fluorite-type PtGa2 (Fm-3m), (110) surface, 4.2 Å film / DFT-PBEsol / specific surface energy: 1.17 J m⁻²
W2Mo3 (C2/m), (100) surface, 6.4 Å film / DFT-PBEsol / specific surface energy: 3.50 J m⁻²
Sr2TiSnO6 (I4/m), (100) surface, 11.3 Å film / DFT-PBE / specific surface energy: 0.94 J m⁻²
rhombohedral In2 P1 Sb1 (R3m), (11-20) surface plane, 4.4 Å thick / PET-OMAD-S (machine-learned potential) / specific surface energy: 0.41 J m⁻²
monoclinic nickel trialuminide (NiAl3) (C2/m), (010) surface plane, 6.9 Å thick / DFT (LDA) / specific surface energy: 1.38 J m⁻²
hexagonal Fe1 Ru3 (P6_3/mmc), (0001) surface plane, 8.3 Å thick / DFT-PBEsol (remark: doubtful) / specific surface energy: 3.08 J m⁻²
rhombohedral Al2 As1 P1 (R3m), (11-20) surface plane, 9.9 Å thick / RPBE (remark: doubtful: it includes the strain energy of another functional's geometry) / specific surface energy: 0.68 J m⁻²
Nb (Im-3m), (001) surface, 9.8 Å film / DFT (LDA) / specific surface energy: 2.74 J m⁻² [expt.: Nb (Im-3m): mean surface energy 2.1 J/m² (high temperature, near melting point)]
quartz (silicon dioxide) (P3_221), (0001) surface plane, 9.1 Å thick / r2SCAN+D4 (remark: doubtful: it includes the strain energy of another functional's geometry) / specific surface energy: 2.65 J m⁻² [expt.: SiO2 (quartz, P3121): mean surface energy 0.78 J/m² (powder)]
orthorhombic Ta2 W3 (Fmmm), (010) surface plane, 9.1 Å thick / DFT-PBEsol / specific surface energy: 3.14 J m⁻²
Mo (Im-3m), (111) surface, 6.4 Å film / DFT-PBE / specific surface energy: 3.12 J m⁻² [expt.: Mo (bcc, Im-3m): mean surface energy 2.2 J/m²]
AgCu2Sn (Pmmn), (100) surface, 8.8 Å film / DFT-PBE (remark: doubtful: it includes the strain energy of another functional's geometry) / specific surface energy: 0.61 J m⁻²
tetragonal N5 Nb4 Ti1 (I4/mmm), (110) surface plane, 8.8 Å thick / DFT-PBE / specific surface energy: 1.07 J m⁻²
bridgmanite (magnesium metasilicate), (001) surface plane, 9.5 Å thick / PET-OMat-S (machine-learned potential) / specific surface energy: 1.26 J m⁻²
Si2CGe (P3m1), (11-20) surface, 8.5 Å film / DFT-PBE (remark: doubtful: it includes the strain energy of another functional's geometry) / specific surface energy: 0.13 J m⁻²
cubic copper(I) oxide (Cu2O) (Pn-3m), (111) surface plane, 12.4 Å thick / DFT-PBE / specific surface energy: 0.75 J m⁻²
rhombohedral Ca2 P1 (R-3m), (11-20) surface plane, 18.7 Å thick / DFT-r2SCAN (remark: doubtful: it includes the strain energy of another functional's geometry) / specific surface energy: 0.72 J m⁻²
monoclinic Ge1 Pt2 Si1 (P2_1/m), (010) surface plane, 5.5 Å thick / optB88-vdW (remark: doubtful: it includes the strain energy of another functional's geometry) / specific surface energy: 1.40 J m⁻²
Al5PAs4 (Imm2), (100) surface, 8.0 Å film / PET-MAD-S 1.6 (machine-learned potential) / specific surface energy: 0.85 J m⁻²
monoclinic Pb5 S4 Se1 (C2/m), (100) surface plane, 18.5 Å thick / DFT-PBE / specific surface energy: 0.35 J m⁻²
Ti3CN2 (C2/m), (100) surface, 9.0 Å film / DFT-r2SCAN / specific surface energy: 3.53 J m⁻²
Mg2Cd (Cmcm), (001) surface, 7.6 Å film / DFT-PBE / specific surface energy: 0.55 J m⁻²
trigonal Cd2 Mg1 S4 Zn1 (P3m1), (11-20) surface plane, 10.0 Å thick / DFT-PBE (remark: doubtful: it includes the strain energy of another functional's geometry) / specific surface energy: 0.34 J m⁻²
tetragonal As4 In5 Sb1 (I-4m2), (100) surface plane, 4.4 Å thick / PBE+D3 (remark: doubtful: it includes the strain energy of another functional's geometry) / specific surface energy: 0.52 J m⁻²
orthorhombic As1 P1 Ru2 (Pmc2_1), (010) surface plane, 6.5 Å thick / DFT-PBE / specific surface energy: 1.88 J m⁻²
CoPd (Pmmn), (100) surface, 7.9 Å film / optB88-vdW (remark: doubtful: it includes the strain energy of another functional's geometry) / specific surface energy: 2.09 J m⁻²
monoclinic Co1 Pd1 Si2 (P2_1), (001) surface plane, 9.2 Å thick / DFT-PBEsol / specific surface energy: 1.52 J m⁻²
L12 TiCo3 (Pm-3m), (111) surface, 6.1 Å film / DFT-PBEsol / specific surface energy: 2.64 J m⁻²
fcc cobalt, (001) surface plane, 3.5 Å thick / SevenNet-0 (machine-learned potential) / specific surface energy: 2.15 J m⁻² [expt.: Co (Fm-3m): mean surface energy 2.282 J/m² (high temperature, near melting point)]
Ti (Fm-3m), (001) surface, 6.2 Å film / DFT-PBE / specific surface energy: 1.63 J m⁻² [expt.: Ti (phase not stated): mean surface energy 1.7 J/m² (high temperature, printed temperature unit doubtful)]
orthorhombic Al1 In4 P5 (Imm2), (100) surface plane, 8.3 Å thick / PBE+D3 (remark: doubtful: it includes the strain energy of another functional's geometry) / specific surface energy: 0.81 J m⁻²
orthorhombic Ge2 Ni1 Pd1 (Pmm2), (110) surface plane, 9.7 Å thick / DFT (LDA) (remark: doubtful: it includes the strain energy of another functional's geometry) / specific surface energy: 1.00 J m⁻²